Computed values

compound, symmetry, system, functional, remark, result
RuMo2Se4, P-1, "Sb on Se's site, site 2i at 0.12 0.28 0.88", r2SCAN with HSE06 band edges, -, acceptor ionization energy (0/-) 0.26 eV; E_CBM - E(0/-) 0.66 eV
4H-silicon carbide, -, missing silicon atom complexed with silicon-site vanadium, r2SCAN, V_Si–v_Si can rearrange into a lower defect, E(-/2-) - E_VBM 1.95 eV; E(2-/3-) - E_VBM 2.37 eV